| crystal | symmetry | functional | remark | total magnetic moment per atom [μ_B/atom] |
|---|---|---|---|---|
| P2SeS4 | C2/c | r2SCAN | - | 0.00 |
| HgAs2 | P41212 | HSE06 | - | 0.00 |
| CoTa2O7 | P21/m | r2SCAN+U+rVV10 | - | 0.00 |
| GeNb2MoO10 | P-4 | r2SCAN+rVV10 | - | 0.00 |
| LiBa2Sr2AlMo2O12 | I41/amd | r2SCAN | - | 0.00 |
| TiInPrBaO6 | Pc | r2SCAN | 4f moments left out | 0.00 |
| ordered Ta0.25Nb0.75N | P-6m2 | r2SCAN | - | 0.00 |
| Au4Cu3Ni | P4/mmm | r2SCAN | - | 0.00 |
| Nb4O5 | P42/nmc | r2SCAN | - | 0.00 |
| Fe3Cr3Ge2B | P-62m | r2SCAN | - | 0.00 |
| BeAl2Sn2N4 | P21/m | r2SCAN+rVV10 | - | 0.00 |
| VMg3N2Se2 | P21 | r2SCAN+rVV10 | the magnetic order is undecided | 0.12 |
| Co3C2 | C2/m | r2SCAN | the magnetic order is undecided | 1.08 |
| Ta3BC2 | Pmmn | r2SCAN | - | 0.00 |
| In3CuTe5 | P1 | r2SCAN+rVV10 | - | 0.00 |
| SbBr4Cl5 | P-1 | optB86b-vdW | - | 0.00 |